Mo(CH$_2$CHCH$_2$)$_3$(CH$_2$CHCH)(a) → Mo(CH$_2$CHCH$_2$)$_3$(a) + CH$_2$CHCH(a) on oxygen-precovered molybdenum (110) at 9.1 O nm⁻², 1.75 nm² of surface per periodic cell / rev-vdW-DF2 / transition-state Mo–C bond length for the bond being broken: 2.81 angstrom / rigid-slab imaginary frequency at the first-order saddle point, given as a positive number: 51 cm-1 / net Bader charge on the adsorbate in the activated complex: -1.39 e / ZPE correction to the forward barrier: -0.11 eV